First-principles data

## As vacancy near the interface of pseudomorphic In<sub>0.5</sub>Ga<sub>0.5</sub>P on GaAs(001), 2.1 Å inside the GaAs layer from interface no. 1, 4-fold Ga coordination
r2SCAN results
remark: one site in one model; shallow levels aren't counted; the defect moves or rebonds away from this site
equilibrium charge state with E<sub>F</sub> = E<sub>VBM</sub> of GaAs: 1 e
equilibrium charge state with E<sub>F</sub> at the conduction band edge of GaAs: -3 e

## As vacancy near the interface of pseudomorphic Al<sub>0.25</sub>Ga<sub>0.75</sub>As on GaAs(001), 9.2 Å inside the GaAs layer from interface no. 1, 4-fold Ga coordination
TASK results
remark: one site in one model; shallow levels aren't counted; the defect moves or rebonds away from this site
equilibrium charge state with E<sub>F</sub> = E<sub>VBM</sub> of GaAs: 1 e
equilibrium charge state with E<sub>F</sub> at the conduction band edge of GaAs: -3 e

## As dangling bond (backed by two Ga and one As) with added F near the interface of Al2O3 on As-terminated GaAs(001), in the GaAs layer, 1.2 Å from its lower arsenic-terminated (001) boundary with Al<sub>2</sub>O<sub>3</sub> (interface 2)
HSE06 results
remark: one site in one model; shallow levels aren't counted; a lower structure may be missing; the passivant doesn't stay bonded at the defect; the defect moves or rebonds away from this site; its depth differs with its charge
equilibrium charge state with E<sub>F</sub> = E<sub>VBM</sub> of GaAs: 0.00 e
equilibrium charge state with E<sub>F</sub> at the conduction band edge of GaAs: -2 e